First-principles data

Formula  Symmetry  System  Method  Remark  Result
Y6SnSiC2  Fm-3m  -  HSE06  -  electronic density of states near the Fermi level (within about 0.4 eV) 0.368 states/eV per atom
Cd2PbS2Te  P3m1, trigonal  -  rSCAN  doubtful: it includes the strain energy of another functional's geometry  enthalpy of formation -0.57 eV per atom
Rb2SrMgBi2  P-4m2, tetragonal  -  LDA  doubtful  directionally averaged hole effective mass (harmonic mean) 2.099 m_e
Ba3OS2  P-3m1, trigonal  ε_[1-100] = +0.8%, uniaxial  LAK  -  E_strained − E_unstrained 0.241 meV atom⁻¹; uniaxial stress (tension positive) 0.366 GPa